First-principles data

TaNi2Si2 (I4/mmm) by PET-OMAD-S (machine-learned potential) -> volume 13 Å3/atom
KBiW2O8 (I-4) by r2SCAN meta-GGA -> volume 14 Å3/atom
Na3RbAg2Bi2 (Pm) by DFT (PBEsol) -> volume 30 Å3/atom
Cu2ZnI2Cl2 (Cmm2) by GFN1-xTB (tight binding) -> volume 28 Å3/atom
Mg3CaO4 (Cmmm) by DFT (PBEsol) -> volume 10 Å3/atom
BaScGeF (P4/nmm), -1% biaxial strain in the (110) plane by WC -> volume 24 Å3/atom
SrCuGa2Sn (Imm2) by SevenNet-l3i5 (machine-learned potential) -> volume 22 Å3/atom
CsPdO6Br (P312) by DFT-LDA -> volume 16 Å3/atom
BaSrSe2O6 (R-3), +0.5% uniaxial strain along [1-100] by DFT (PBEsol) -> volume 18 Å3/atom
Pd4CuAl3 (P4/mmm) by vdW-DF2 -> volume 16 Å3/atom
ScBiO4 (P2/c) by DFT (PBEsol) -> volume 13 Å3/atom
Sb2S2Se (R-3m) by PET-MAD-S 1.6+D3(BJ) (machine-learned potential) -> volume 25 Å3/atom
ScGe (Cmcm) by PET-OMat-S (machine-learned potential) -> volume 19 Å3/atom
HgZnSSe (R3m), -0.5% biaxial strain in the (0001) plane by PET-OMAD-S (machine-learned potential) -> volume 24 Å3/atom
Pd6In3HfGa2 (Cmmm) by SevenNet-0 (machine-learned potential) -> volume 17 Å3/atom
InAlN2 (P3m1), at 4 GPa by PBEsol+D3 -> volume 12 Å3/atom